DFT results

Task: estimate the r2SCAN result for Pt$_{2}$GaSn [P2$_{1}$/m, #11].
Answer: calculated band gap 0.0 eV

Task: estimate the r²SCAN+rVV10 result for ordered InI$_{0.25}$Cl$_{0.75}$ [Cmmm, #65].
Answer: calculated band gap 1.0 eV

Task: estimate the HSE06 result for Na$_{6}$MgH$_{8}$ [Fm-3m, #225].
Answer: calculated band gap 4.7 eV

Task: estimate the HSE06 result for TiNb3O2Cl7 [C2/c].
Answer: calculated band gap 1.8 eV